First-principles data

CH3CH2O adsorbed on Ru(0001) precovered with 2.9 CH2CHCH2 per nm² (1.02 nm² cell) was studied in rev-vdW-DF2, where its nearest-neighbour O_ads–Ru_surf distance equals 2.19 Å, its longest C-H bond length in the adsorbate equals 1.11 Å, its C-C bond length of the adsorbed species equals 1.51 Å and its adsorbate C–O bond length equals 1.43 Å.